Pb3Hg2Se5 (R3m); DFT-LDA; volume 33.1 Å³/atom
CdHgZnTe3 (Imm2); PET-OMAD-S (machine-learned potential); G_Hill 15.55 GPa; Young's modulus (Voigt–Reuss–Hill average) 41.64 GPa; Hill-averaged Poisson ratio 0.339; speed of sound (longitudinal, polycrystalline) 3.120 km/s; transverse sound velocity vt of the polycrystalline aggregate 1.542 km/s; Debye temperature (elastic) 162.0 K